La4BBrCl4(100) surface (C2/m), film thickness 8.6 Å by HSE06 hybrid DFT -> density of states within about 0.2 eV of the Fermi level 0.346 states/eV per atom